DFT results

formula & system & functional & remark & result \\
\hline
amorphous Ga-Zn oxide (Ga:Zn = 5:1) & Ga atom (bonded to 4 O; 2.60 Å from the defect) at interstitial H (charge -1; as a hydroxyl; nearest metals Ga at 2.3 Å, Ga at 2.4 Å, Ga at 2.6 Å, Ga at 2.7 Å and Zn at 3.1 Å) & DFT-r2SCAN & such values missed their lab check; a learned potential made the glass; metals trap two of the electrons & ⁷¹Ga quadrupole coupling constant (C_Q) -20.8 MHz; quadrupolar asymmetry parameter η_Q 0.09 \\
non-crystalline Ga-Zn oxide of metal composition Ga:Zn = 1:2 & Ga atom (bonded to 4 O at 1.80 to 1.90 Å) (the higher in coupling of 2 such), defect-free, quenched sample 5 & LAK on r2SCAN geometries & such values missed their lab check; a learned potential made the glass & ⁷¹Ga quadrupole coupling constant (C_Q) -10.6 MHz \\
In-Ga-Zn oxide (amorphous, 1:4:1 metal atomic ratio) & Ga atom (bonded to 4 O; 3.77 Å from the defect) at an O vacancy (charge 0; the missing O was bonded to 1 In, 2 Ga and 1 Zn; nearest metals Ga at 1.5 Å, Zn at 1.7 Å, Ga at 2.3 Å, In at 2.3 Å and Ga at 3.5 Å) & DFT-r2SCAN & such values missed their lab check; a learned potential made the glass & ⁷¹Ga quadrupole coupling constant (C_Q) -15.6 MHz; quadrupolar asymmetry parameter η_Q 0.50 \\
non-crystalline In-Ga oxide of metal composition In:Ga = 1:2 & Ga atom (bonded to 5 O; to 6 O without the defect; 2.33 Å from the defect) at an O vacancy holding two H (charge +2; as one H on metal and a hydroxyl; the missing O was bonded to 3 Ga; nearest metals Ga at 2.0 Å, Ga at 2.1 Å, Ga at 2.3 Å, Ga at 2.8 Å and Ga at 3.1 Å) & LAK on r2SCAN geometries & such values missed their lab check; a learned potential made the glass & ⁷¹Ga quadrupole coupling constant (C_Q) -16.9 MHz \\
amorphous Ga2O3 & Ga atom (with a share of the trapped electrons; neighbours O at 1.91, 1.91 and 1.92 Å; nearest metal Ga at 2.53 Å; 1.49 Å from the defect) at an O vacancy with one H 3.0 Å away (charge -1; as H on metal; the missing O was bonded to 3 Ga; the metals nearest to the vacant site are Ga at 1.5 Å, Ga at 1.8 Å, Ga at 2.3 Å, Ga at 3.2 Å and Ga at 3.5 Å) & LAK on r2SCAN geometries & such values missed their lab check; a learned potential made the glass; metals trap two of the electrons & ⁷¹Ga quadrupole coupling constant (C_Q) -25.7 MHz; quadrupolar asymmetry parameter η_Q 0.19 \\
In-Ga-Zn oxide (amorphous, 2:3:1 metal atomic ratio) & Ga atom (bonded to 5 O; 3.91 Å from the defect) at interstitial H (charge -1; as H on metal; nearest metals Zn at 1.6 Å, Ga at 1.7 Å, Ga at 3.2 Å, Ga at 3.5 Å and Zn at 3.6 Å) & HSE06 on r2SCAN geometries & such values missed their lab check; a learned potential made the glass; usually not the lowest form at this charge; the sign means little, as η is near 1 & ⁷¹Ga quadrupole coupling constant (C_Q) -17.8 MHz \\
non-crystalline In-Ga oxide of metal composition In:Ga = 2:1 & Ga atom (bonded to 5 O at 1.87 to 2.10 Å), defect-free, quenched sample 4 & r2SCAN with semicore states & such values missed their lab check; a learned potential made the glass & ⁷¹Ga quadrupole coupling constant (C_Q) 11.6 MHz \\
non-crystalline In-Ga oxide of metal composition In:Ga = 1:1 & Ga atom (bonded to 4 O at 1.84 to 1.92 Å), defect-free, quenched sample 6 & r2SCAN with semicore states & such values missed their lab check; a learned potential made the glass & ⁷¹Ga quadrupole coupling constant (C_Q) -14.7 MHz \\
non-crystalline In-Ga oxide of metal composition In:Ga = 1:5 & Ga atom (bonded to 4 O; to 5 O without the defect; 2.37 Å from the defect) at an O vacancy (charge 0; the missing O was bonded to 3 Ga; nearest metals Ga at 1.5 Å, Ga at 1.8 Å, Ga at 2.4 Å, Ga at 2.9 Å and In at 3.6 Å) & DFT-r2SCAN & such values missed their lab check; a learned potential made the glass & ⁷¹Ga quadrupole coupling constant (C_Q) 18.1 MHz; quadrupolar asymmetry parameter η_Q 0.55 \\
In-Ga-Zn oxide (amorphous, 2:1:1 metal atomic ratio) & Ga atom (neighbours O at 1.83, 1.87 and 1.95 Å; H at 1.53 Å; nearest metal Zn at 2.78 Å; 1.53 Å from the defect) at an O vacancy with one H 3.1 Å away (charge -1; as H on metal; the missing O was bonded to 1 Ga and 2 Zn; the metals nearest to the vacant site are Zn at 1.6 Å, Ga at 1.6 Å, Zn at 2.2 Å, Zn at 2.6 Å and In at 3.3 Å) & HSE06 on r2SCAN geometries & such values missed their lab check; a learned potential made the glass; the structure isn't a minimum in HSE06; it may ionize in a larger cell; metals trap two of the electrons, and in HSE06 such forms are almost never as stable as charge +1; the sign means little, as η is near 1 & ⁷¹Ga quadrupole coupling constant (C_Q) 28.9 MHz; quadrupolar asymmetry parameter η_Q 0.96 \\
In-Ga-Zn oxide (amorphous, 1:3:2 metal atomic ratio) & Ga atom (bonded to 5 O; 3.85 Å from the defect) at interstitial H (charge -1; as H on metal; nearest metals Zn at 1.8 Å, In at 2.0 Å, Zn at 2.6 Å, Ga at 2.8 Å and Ga at 2.9 Å) & HSE06 on r2SCAN geometries & such values missed their lab check; a learned potential made the glass; usually not the lowest form at this charge & ⁷¹Ga quadrupole coupling constant (C_Q) 4.8 MHz \\
non-crystalline Ga-Zn oxide of metal composition Ga:Zn = 2:1 & Ga atom (bonded to 4 O; 3.51 Å from the defect) at an O vacancy (charge 0; the missing O was bonded to 2 Ga and 1 Zn; nearest metals Ga at 1.5 Å, Ga at 1.6 Å, Zn at 3.3 Å, Ga at 3.3 Å and Ga at 3.5 Å) & LAK on r2SCAN geometries & such values missed their lab check; a learned potential made the glass & ⁷¹Ga quadrupole coupling constant (C_Q) 23.3 MHz \\
amorphous Ga-Zn oxide (Ga:Zn = 1:5) & Ga atom (bonded to 4 O; 3.87 Å from the defect) at an O vacancy holding one H (charge +1; as H on metal; the missing O was bonded to 1 Ga and 2 Zn; nearest metals Zn at 1.7 Å, Zn at 1.9 Å, Ga at 2.4 Å, Zn at 2.8 Å and Zn at 2.8 Å) & DFT-r2SCAN & such values missed their lab check; a learned potential made the glass & ⁷¹Ga quadrupole coupling constant (C_Q) 7.0 MHz; quadrupolar asymmetry parameter η_Q 0.48 \\
amorphous In-Ga-Zn oxide (In:Ga:Zn = 3:2:1) & Ga atom (bonded to 4 O; 3.34 Å from the defect) at an O vacancy with one H 6.8 Å away (charge +1; as H on metal; the missing O was bonded to 2 In, 1 Ga and 1 Zn; the metals nearest to the vacant site are Zn at 1.9 Å, In at 1.9 Å, Ga at 2.3 Å, In at 2.5 Å and In at 3.4 Å) & HSE06 on r2SCAN geometries & such values missed their lab check; a learned potential made the glass; includes a lasting rearrangement of the glass & ⁷¹Ga quadrupole coupling constant (C_Q) 19.6 MHz \\
In-Ga-Zn oxide (amorphous, 4:1:1 metal atomic ratio) & Ga atom (bonded to 4 O at 1.79 to 1.92 Å), defect-free, quenched sample 6 & r2SCAN with semicore states & such values missed their lab check; a learned potential made the glass; the sign means little, as η is near 1 & ⁷¹Ga quadrupole coupling constant (C_Q) 21.0 MHz \\
amorphous In-Ga oxide (In:Ga = 3:1) & Ga atom (bonded to 4 O at 1.79 to 1.89 Å), defect-free, quenched sample 5 & LAK on r2SCAN geometries & such values missed their lab check; a learned potential made the glass & ⁷¹Ga quadrupole coupling constant (C_Q) -14.6 MHz \\